First-principles data

Compound	Symmetry	Theory	Mean distance from Cs to its 7 nearest neighbours [Å]
Cs4TeSSe4	Cm	HSE06 hybrid DFT	3.751